Computed values

r2SCAN with semicore states run on amorphous InGaZnO4 quenched at 270 K/ps, O atom (bonded to 2 In, 1 Ga and 1 Zn at 1.87 to 2.32 Å), quenched sample no. 2, free of defects (remark: such values missed their lab check; a learned potential made the glass) finished: ¹⁷O quadrupole coupling C_Q (eQV_zz/h) = 2.58 MHz